NiCu<sub>2</sub>Al<sub>2</sub> [Cm], (010) face, 7.1 Å thick by r2SCAN+rVV10 => work function 4.5 eV
Hf4RuRh3 [I4/mmm], (100) surface, 4.5 Å film by DFT-r2SCAN => work function 4.0 eV